First-principles data

compound; symmetry; theory; atomic volume [Å³ per atom]
monoclinic Ca1 Ru1 Si2; No. 11; DFT (r2SCAN); 18.1
orthorhombic Ge1 Rh1 Zr1; No. 62; r²SCAN+rVV10; 16.6
cubic Ni6 Pr3 Si2; No. 229; DFT (r2SCAN); 16.2
Cd8Be8O15Se; C2; r²SCANh; 10.8